DFT results

* Tl2Ge2Se5 (space group C2/c): r²SCAN+rVV10, without spin-orbit coupling, averaged at 300 K, over all directions mean hole mass 1.33 mₑ
* rock-salt SnAs (space group Fm-3m): r2SCAN density 6.77 g/cm³, cohesive energy 3.11 eV/atom, states at Fermi level 0.31 per eV per atom
* Ag16Cu8PdO4(PO4)7 (space group P1): r2SCAN volume 12.8 Å³/atom
* Cd3Te2Se (space group #9): HSE06+D3 volume 31.4 Å³/atom
* Ca35ZrN12Te18 (010) (space group #1): r²SCAN+rVV10 surface energy 0.87 J/m2
* ZrTi2O6 (space group C2/m): r2SCAN magnetic moment 0.00 μB/atom
* AgInSeS (space group #24): HSE06 theoretical least direct gap 1.23 eV, theoretical band gap with spin-orbit coupling 1.21 eV
* Lu7Ru2S2 (space group #44): r2SCAN (remark: the magnetic order is undecided) largest atomic moment 0.06 μB, magnetisation 0.04 T, size of the spin polarisation at Fermi level 9 %
* HfZr2N4 (001) (space group #62): r2SCAN ionization potential 5.35 eV
* ThFe2Al (001) (space group #51): r2SCAN work function 3.52 eV
* Rb2NaAu2 (space group #15): r2SCAN formation energy -0.27 eV/atom
* Ba8Sr7Rh(O2)16 (space group #1): HSE06 theoretical band gap 2.57 eV
* Y2GaGe2 (space group Immm): r2SCAN formation energy -0.80 eV/atom
* Sc4Sb3Se (space group R-3m), (01-18) surface: r2SCAN (remark: on (01−18), next to Sc) barrier to splitting gaseous H2 in r2SCAN 1.082 eV, barrier to splitting adsorbed H2 in r2SCAN 1.28 eV, transition-state energy for splitting H2 in r2SCAN 1.08 eV, energy of H2's fragments side by side in r2SCAN 0.65 eV
* NaMn4N4 (space group #87): r2SCAN magnetic moment 0.00 μB/atom
* Sc2HfN3 (space group C2/m): r2SCAN shear modulus 183 GPa, Young's modulus 435 GPa
* YAu (space group Cmcm), (010) surface: r²SCAN+rVV10 work function 3.45 eV
* TaFePd6 (201) (space group #123): r2SCAN surface energy 1.79 J/m2
* HfZr2O (space group Pnna), (113) surface: r2SCAN work function 3.69 eV
* low-temperature Mn4Al11, neutral vacant Mn site, Mn-rich: r2SCAN formation energy 1.61 eV
* La4RhSi5O18 (space group #1): r2SCAN (remark: the magnetic order is undecided) magnetic moment 0.04 μB/atom
* Na2Nb4O11 (space group #9): r2SCAN formation energy -2.81 eV/atom
* ScPd2Sn2 (space group #59): r²SCAN+rVV10 volume 20.0 Å³/atom
* ScIn2 (space group Cmmm): r2SCAN shear modulus 41 GPa, Young's modulus 102 GPa
* CuZn2AlSe4 (space group #121): HSE06 theoretical least direct gap 2.25 eV, theoretical band gap with spin-orbit coupling 2.19 eV
* Lu4Ni2PbGe4 (space group #12): r2SCAN surface energy of the lowest termination of the easiest face 0.67 J/m², work function of the lowest termination of the easiest face 3.99 eV
* Gd4C2Cl5 (space group #71): r2SCAN magnetic moment 0.00 μB/atom
* SrCaTi2O6 (space group #63): HSE06 theoretical band gap 3.58 eV
* SmCu6In6 (space group Immm), (103) surface: r2SCAN surface energy 1.06 J/m2
* BaHfSe3 (space group #2): HSE06 theoretical band gap 0.62 eV
* CdBe2Se3 (space group #43), Ge substituting for Se: the study of a defect (r²SCAN, against HSE06's band edges, with one trapped carrier's self-interaction removed) defect's formation energy in mid-gap, under the growth that favours it 2.45 eV, defect's formation energy in mid-gap on its cheapest site, under the growth that favours it 2.45 eV
* chalcopyrite CuInS2 (space group I-42d): DD-r²SCANH with spin-orbit coupling excess of the least direct gap over the band gap by DD-r2SCANH 0.00 eV